Calculated properties

formula  symmetry  method  net moment [μB/atom]
SrCdZn3Se5  P213  r²SCAN+rVV10  0.00
tetragonal Sc2BiAs  P4/nmm  r2SCAN  0.00
tetragonal ZrNbGe  P4/nmm  r2SCAN  0.00
tetragonal HfTe  P4/nmm  r²SCAN+D3  0.00
PbGeTeO6  P312  r²SCAN+rVV10  0.00
rhombohedral Ge2Sb2Te3  R-3m  r²SCAN+rVV10  0.00
hexagonal ScAg3In2  P-62m  r2SCAN  0.00
trigonal AgMnTeO6  P-31c  r2SCAN  0.22